Calculated properties

Formula; Symmetry; System; Theory; Remark; Surface energy [J m-2]
tetragonal Mg4Sb2Te (0 0 1) surface; I-42d; -; r2SCAN+rVV10; -; 0.6
Ca2Zn3Ga; Cm; (11-2) surface; r²SCAN; -; 0.9
cubic ordered Mg0.75Cd0.25Se (1 1 0) surface; P-43m; -; r2SCAN+rVV10; -; 0.6
orthorhombic Cu5As2 (1 4 1) surface; Ibam; -; r²SCAN; perhaps lowered by a distortion; 0.7